Within r2SCAN-D4//ωB97X-D3(BJ), the gas-phase proton-transfer reaction Mo(CH3O)Cl4 + CH3OH → Mo(CH3O)2Cl3 + HCl (remark: the same calculation in ωB97M-V missed its lab check on transition metals' reaction enthalpies) is found to have a reaction enthalpy ΔH_r (298 K) of -27.8 kJ mol⁻¹.
Within r2SCAN, Ga diffusion in bulk hcp Ru (remark: this method missed its lab check) is found to have a diffusion activation energy Q, including any defect formation of 4.66 eV.
Within r2SCAN, carbon at an interstitial site (C_i) in ordered In0.5Al0.5P (#115) is found to have a QTAIM charge of the C atom with the defect in the +2 charge state of -2.00 e, a QTAIM charge of the C atom with the defect in the +1 charge state of -2.04 e and a QTAIM charge of the C atom with the defect in the -1 charge state of -2.08 e.
Within RPBE on rescaled PBEsol geometries, the solute element Ru at the (111)-oriented free surface of Rh (#225) (unreconstructed vicinal (332), close-packed B-type steps (triangular microfacet), terrace width 12.3 Å, one Ru per 8.0 Å of step length, Ru adatom at an hcp terrace site) (remark: relaxed with another moment than this method's) is found to have a local magnetic moment on Ru of 1.1 μ_B.
Hydrogen at an interstitial site paired with aluminum incorporated on the hafnium sublattice (H_i–Al_Hf) in ordered Hf0.5Zr0.5O2 (#7) (polar orthorhombic phase, Hf and Zr in alternate (001) planes, charge -1, spin 1/2, about C1 symmetry, nucleus: Zr with 7 O at 2.06 to 2.48 Å, with the most spin) was studied in r2SCAN on HSE06 geometries (remark: this charge is never the stable one), where its Voronoi spin population of the atom equals 0.442 electrons.
Within PBEsol on HSE06 geometries, Be on Si's site next to Cl on C's site in 4H-SiC (P63mc) (4H polytype, charge 0, spin 1/2, on the hexagonal site of C and the quasi-cubic site of Si, about C1 symmetry, nucleus: Cl with 3 Si at 2.21 to 2.50 Å and 1 Be at 2.23 Å, part of the defect, 2.5 Å from the atom with the most spin) is found to have a Voronoi spin population of the atom of 0.020 electrons.
the reaction Ta((CH3)3CN)(HN(CH3)2)(N(CH3)2)N* → Ta((CH3)3CN)(N(CH3)2)N* + HN(CH3)2* on N-terminated ε-TaN(10-11) was studied in r2SCAN+rVV10//rev-vdW-DF2 (remark: this method puts whole depositions too far uphill), where its ΔE_r (each adsorbed species calculated separately) equals -0.91 eV.
Within HSE06, a defect complex of an O vacancy and 2 N substituted for 2 adjoining O in the vicinity of the a-SiO2–a-InGaZnO4 interface (structural model 2) (in the amorphous InGaZnO4, 3.2 Å away from interface 1) (remark: one site in one model; a nearby site is lower; a lower state of another sort isn't counted; a lower structure may be missing; involves a charge at which two N have bonded as N2 or its anion; the defect moves or rebonds away from this site; an unsure charge correction; not checked against measurements) is found to have a passivation reaction energy (negative if exothermic) exchanging atoms with N2 molecules and O2 molecules, Fermi level at mid-gap of amorphous InGaZnO4 of -0.80 eV.
An In atom (neighbours O at 2.10, 2.14 and 2.17 Å; nearest metal Ga at 2.96 Å; 1.73 Å from the defect) with the most spin in its sphere at an O vacancy holding one H (charge 0; as H on metal; the missing O was bonded to 2 In and 1 Ga; nearest metals Ga at 1.6 Å, In at 1.7 Å, Ga at 3.3 Å, In at 3.4 Å and Zn at 3.5 Å) in a-In–Ga–Zn–O with cation ratio In:Ga:Zn = 2:1:2 was studied in LAK on r2SCAN geometries (remark: a learned potential made the glass; it may ionize in a larger cell; this form is never the stable one in HSE06), where its s-projected atomic spin population (PAW sphere) equals 0.204 electrons, its p spin population ρ_p inside the atom's PAW sphere equals 0.098 electrons and its local d spin magnetization in the PAW sphere equals -0.007 electrons.
Within harmonic transition-state theory on rev-vdW-DF2, the reaction Ir(acac)3* → Ir(CH3C(O)CC(CH3)O)(acac)2* + H* on Ir(211) precovered with 1.1 acac per nm² (1.82 nm² cell, acac: acetylacetonate) (remark: this method missed its lab check on clean surfaces' barriers; any barrier to entering the layer is left out; may be too fast, as any rise to the separated fragments isn't counted) is found to have a log10 of the reactive uptake coefficient at 300 °C, excluding site blocking by the layer of 0.0.
Within r2SCAN, layered hexagonal (held flat) AlN with Zn on 8.33% of the cation sites and Hf on 8.33% of the cation sites (clamped to the wurtzite phase's (0001) plane at -3% biaxial strain, one quasi-random Al40Zn4Hf4N48 cell) (remark: not checked against measurements) is found to have an a-axis lattice constant of 3.071 angstrom and a unit-cell edge c of 4.824 angstrom.
Within r2SCAN+rVV10 on rev-vdW-DF2 geometries, an ordered monolayer of the thiol C7H8S (R-SH → RS* + H*, R = benzyl, H* on a surface anion) on pristine (101) face of TiO2 in the anatase structure (packing density 5.17 molecules/nm², 2 per supercell) (remark: this kind of calculation missed its lab check; such changes were mostly too negative; protons moved, so the layer isn't quite the equation's product) is found to have a coating-induced vacuum level shift without band bending of -1.18 eV.
Within r2SCAN+rVV10, a free-standing (001) film of 6 cation layers cut from monoclinic (P21/c) Hf0.5Zr0.5O2 (Hf and Zr in alternate planes, 2×1 cell, bare, doped with 1 Mg for Hf and 1 O vacancy per 53 Å² cell, dopants in the outermost cation layer at the face with the lower vacuum level before doping) (remark: not checked against measurements) is found to have a ΔE_sol for host + rock-salt MgO → Mg-doped host + monoclinic HfO2 of -0.077 eV per Mg and a vacuum-level shift on doping at the face where the level was initially higher minus that at the face where it was initially lower of 0.59 eV.
Within r2SCAN ΔSCF on r2SCAN+rVV10 geometries, a C atom (bonded to N and 2 C; one of 2 alike) of intact adsorbed benzotriazole on bare Si(100) in the p(2×2) buckled-dimer reconstruction (θ = 0.85 nm⁻²) (remark: not checked against measurements) is found to have an initial-state part of the C 1s shift (relative to C bonded to N and 2 C in gaseous benzotriazole, a mean over 2 such atoms) of 1.81 eV.
substitutional Sb replacing one Si atom in the outermost plane of the Si-terminated hexagonal MoSi2(10-11) surface was studied in BEEF-vdW on rescaled rev-vdW-DF2 geometries (remark: the same calculation in rev-vdW-DF2 missed its lab check on pure metals), where its substitution energy of Sb for Si (Sb referenced to gas-phase SbH3 minus 3/2 H2, Si to solid Si) equals -2.04 eV and its segregation energy E_seg with respect to the same type of site at a depth of 4.5 Å (negative if this site is favoured) equals -2.92 eV.
Within HSE06, nitrogen interstitial migration in cuprite (Cu2O) (path: the lowest for long-range travel, charge +1) (remark: not checked against measurements) is found to have an activation energy for migration of 1.15 eV.
Within r2SCAN+rVV10, polar orthorhombic (Pca21) Hf0.5Zr0.5O2 with La on 6.25% of the cation sites and Cl on 3.12% of the anion sites (zero stress, one Hf15Zr15La2O62Cl2 special quasirandom structure (SQS)) is found to have a unit-cell volume per cation site of 34.74 Å³ and a mean anion polar displacement (fluorite reference) of 0.315 angstrom.
Within r2SCAN, an O atom (bonded to 3 Ga at 1.85 to 1.97 Å) (the lower in coupling of 2 such) in amorphous ternary oxide containing gallium and zinc in a mole ratio of 2 to 1 (quenched sample no. 3, free of defects) (remark: such values missed their lab check; a learned potential made the glass) is found to have a nuclear quadrupole coupling constant C_Q of ¹⁷O of 4.33 MHz and an EFG asymmetry parameter η of 0.05.
A free-standing (10-11) slab, 1.07 nm thick, of VSi2 (#180) ([11-2-3] transport at 300 K, 23-atomic-layer slab with two Si-terminated surfaces, each cleaved 0.60 Å above the underlying Si layer) was studied in PBEsol on rescaled r2SCAN geometries (remark: not checked against measurements; functionals differ widely on its moments), where its ballistic conductance per unit width at E − E_F = -0.2 eV equals 3.39 G₀/nm, its ballistic conductance per unit width at E − E_F = -0.1 eV equals 3.92 G₀/nm, its ballistic conductance per unit width at E − E_F = +0.1 eV equals 2.38 G₀/nm and its ballistic conductance per unit width at E − E_F = +0.2 eV equals 3.73 G₀/nm.
Within LAK on r2SCAN geometries, an O atom (bonded to 4 Zn; 2.83 Å from the defect) at an O vacancy holding two H (charge 0; as two H on metals; the missing O was bonded to 3 In and 1 Zn; nearest metals In at 1.7 Å, Zn at 2.3 Å, In at 2.4 Å, In at 2.7 Å and In at 3.6 Å) in amorphous ternary oxide containing indium and zinc in a mole ratio of 1 to 3 (remark: such values missed their lab check; a learned potential made the glass) is found to have a nuclear quadrupole coupling constant C_Q of ¹⁷O of 2.57 MHz.
Within LDA, an SnS-type monolayer of PbSnTe2 (Sn and Te above, Pb and Te below) (zero-polarization structure, full cell relaxation) (remark: not checked against measurements; it has no polar well) is found to have a total energy minus that of the polar form of 0.01 meV per 4-atom cell.
Magnesium incorporated on the zirconium sublattice paired with carbon incorporated on the oxygen sublattice (Mg_Zr–C_O) in baddeleyite (ZrO2) (charge -1, spin 1/2, on the O site with 3 Zr at a mean 2.09 Å, about C1 symmetry, nucleus: C with 1 O at 1.40 Å, 3 Zr at 2.27 to 2.61 Å and 1 Mg at 2.50 Å, part of the defect and with the most spin) was studied in r2SCAN on HSE06 geometries (remark: this charge is never the stable one), where its Voronoi spin population of the atom equals 0.594 electrons.
OH adsorbed on Mo(110) precovered with 4.5 N(CH3)2 per nm² (1.12 nm² cell) was studied in optB88-vdW//rev-vdW-DF2 (remark: the same calculation in rev-vdW-DF2 missed its lab check on clean surfaces), where its formation energy ΔE_f with respect to gaseous H2O and H2 equals -1.09 eV and its shift in adsorption energy vs. the clean surface (positive if weaker) equals 0.38 eV.
Zn on Y's site in cubic Y2O3 (Ia-3) (charge +1, spin 1, on the Y site with 6 O at a mean 2.28 Å, about C2 symmetry) was studied in r2SCAN on HSE06 geometries (remark: a lower, rearranged state exists), where its sum of O atomic spin populations equals 2.05 electrons, its sum of Y atomic spin populations equals -0.06 electrons and its sum of Zn atomic spin populations equals 0.00 electrons.
Within HSE06 on r2SCAN geometries, an O atom (bonded to 3 In and 1 Zn; to 3 In without the defect; 1.71 Å from the defect) at interstitial H (charge +1; as a hydroxyl; nearest metals Zn at 2.3 Å, Zn at 2.4 Å, In at 2.7 Å, Zn at 2.9 Å and In at 2.9 Å) in amorphous ternary oxide containing indium and zinc in a mole ratio of 2 to 1 (remark: such values missed their lab check; a learned potential made the glass) is found to have a nuclear quadrupole coupling constant C_Q of ¹⁷O of -1.41 MHz.
Zn on Sn's site next to Zn on Sn's site in rutile SnO2 (P42/mnm) (charge -3, spin 1/2, about Cs symmetry, nucleus: Sn with 6 O at 2.02 to 2.09 Å, 4.84 Å from the atom with the most spin, mean of 2 alike) was studied in DD-PBE0 on HSE06 geometries, where its Voronoi spin population of the atom equals 0.000 electrons.
adsorbed SiH4 on the Si-terminated CoSi2(111) slab with a preadsorbed iPr-dad coverage of 0.7 nm⁻² (1.49 nm² cell, iPr-dad: 1,4-diisopropyl-1,4-diazabutadiene) was studied in optB88-vdW//rev-vdW-DF2 (remark: the same calculation in rev-vdW-DF2 missed its lab check on clean surfaces), where its chemisorption or physisorption energy (negative if bound) equals -0.34 eV.
An oxygen vacancy paired with aluminum incorporated on the lanthanum sublattice (V_O–Al_La) in A-type La2O3 (charge -1, at a 4-fold site of O, C1 but nearly Cs symmetry, atom: the defect's Al, with 3 O as neighbours) was studied in r2SCAN, where its Einstein wavenumber ν̃_E in the stiffest direction with the remaining atoms held fixed equals 412 cm^-1, its Einstein-oscillator wavenumber ν̃_E for one atom vibrating along its second-stiffest axis in an otherwise rigid lattice equals 370 cm^-1 and its Einstein-oscillator wavenumber ν̃_E for one atom vibrating along its axis of smallest force constant in an otherwise rigid lattice equals 345 cm^-1.
Within PBEsol on HSE06 geometries, S on O's site next to Sc on Hf's site in monoclinic HfO2 (P21/c) (charge 0, spin 1/2, on the O site with 3 Hf at a mean 2.08 Å, about C1 symmetry, nucleus: Hf with 6 O at 2.07 to 2.19 Å and 1 S at 2.44 Å, 2.44 Å from the atom with the most spin) (remark: this charge is never the stable one; the isotropic part lacks core polarization) is found to have a ¹⁷⁷Hf Fermi contact hyperfine interaction of -11.1 MHz and a dipolar ¹⁷⁷Hf hyperfine coupling constant T (A∥ = a_iso + 2T) of -0.48 MHz.
Within binary-encounter-Bethe (BEB) theory on Hartree-Fock orbitals with an ωB97M-V threshold, gaseous SbBr2(NH2) (name: amidodibromoantimony) (remark: this method missed its lab check) is found to have a peak total electron-impact ionisation cross-section of 14.4 Å².
The reaction Cl(g) + H* → HCl(g) (abstraction by a radical) at a surface Si atom on H-covered 3C-SiC(001)(2×1) (surface cell area 1.52 nm²) was studied in rev-vdW-DF2//r2SCAN+rVV10 (remark: r2SCAN+rVV10 missed its lab check on barriers; no saddle was found; the barrier from the intact adsorbed state is unknown; the path is probably at a poor site), where its max(E_j − E_i) over all states i and later states j of the reaction path, including the desorbed state equals 0.26 eV.
An In atom (bonded to 6 O at 2.14 to 2.53 Å) in amorphous ternary oxide containing indium and zinc in a mole ratio of 1 to 1 (quenched sample no. 7, free of defects) was studied in r2SCAN (remark: such values missed their lab check, which had only other elements; a learned potential made the glass), where its ¹¹⁵In nuclear quadrupole coupling constant (C_Q) equals 228 MHz and its EFG asymmetry parameter η equals 0.22.